theta-Al2O3, vacancy on the aluminum sublattice, charge 0, spin 3/2, on the Al site with 4 O at a mean 1.77 Å, about C2 symmetry, nucleus: Al with 4 O at 1.75 to 1.79 Å, 3.4 Å from the atom with the most spin, mean of 2 alike by r2SCAN on HSE06 geometries (remark: the ground state is unsure; the isotropic part lacks core polarization) → isotropic hyperfine parameter a for ²⁷Al -5.31 MHz, ²⁷Al dipolar hyperfine coupling b (A∥ = a_iso + 2b) -0.22 MHz